DFT results

| compound | functional | remark | Schottky barrier height for electrons [eV] | Schottky barrier height for holes [eV] |
|---|---|---|---|---|
| NdSb(100)/KCl(100) stack | r2SCAN+rVV10 with HSE06 band edges | this method failed a lab check: a barrier's change between two metals on one substrate; 4f levels left out | 1.48 | 5.11 |
| TaNi3(001)/K2Te(111) stack | r2SCAN+rVV10 with HSE06 band edges | this method failed a lab check: a barrier's change between two metals on one substrate | 0.440 | 2.34 |